Computed values

We ran rev-vdW-DF2 on Hf₄ZrC₅ (Immm) and found that its V/N is 12.5 Å3/atom.
We ran HSE06 on the (112̄0) face of K₂ClBr (R3̄m) (9.2 Å thick film) and found that its E_vac − E_CBM is 1.43 eV.
When Ti₃Co (Pm3̄m) is calculated with MEAM (force field), the V/N is 14.9 Å3/atom.
We ran r²SCAN on a (001) film of NiGe (about 12 Å thick, with Si for the outermost Ge) and found that its work function Φ is 4.39 eV.
When the (112̄0) face of MgZnSSe (P3m1) (8.0 Å thick film) is calculated with HSE06@PBE, the calculated VBM–CBM gap is 3.63 eV.
We ran PBEsol on the (110) face of rutile GeO₂ (P4₂/mnm) (6.3 Å thick film) and found that its average nearest-neighbor distance is 1.834 Å, its geometric slab thickness excluding atomic radii is 5.900 Å and its minimum nearest-neighbour distance is 1.802 Å.
When Cs(K) in K₃B₂Nb₃O₁₂ (P31m) (1 in every 6 substituted) is calculated with r²SCAN, the a is 8.826 Å, the cell parameter along the c axis is 3.976 Å, the average of the 17 shortest interatomic distances from the doping site is 3.141 Å and the atomic volume change ΔΩ/Ω_0 is 1.002 %.
We ran PBE on V(Si)× in Hf₂SnSiO₈ (I4̄m2) (periodic cell with 48 atoms) and found that its calculated maximum bandgap in the neighbourhood of the Fermi energy is 2.093 eV and its calculated electronic gap between occupied and empty levels is 0.358 eV.
When the (110) face of InP (6.3 Å thick film) is calculated with RPBE+D3(BJ) (remark: doubtful: it includes the strain energy of another functional's geometry), the surface energy γ is 1.04 J m-2. Experiment gives the (110) surface of InP (F-43m) a surface energy of 0.86 J/m² (single crystal, (110) face, indentation bend fracture).
We ran PBEsol on Ta₂NbN₃ (Amm2) and found that its a is 2.868 Å, its lattice constant b is 2.929 Å and its cell parameter along the c axis is 15.22 Å.
We ran PBE on the (101) face of PdPb₂ (I4/mcm) (11.3 Å thick film) and found that its surface energy γ is 0.46 J m-2.
When the (001) surface of CoP (Pnma) (10.9 Å film) is calculated with revPBE, the density of states within about 0.2 eV of the Fermi energy is 0.394 states/eV per atom.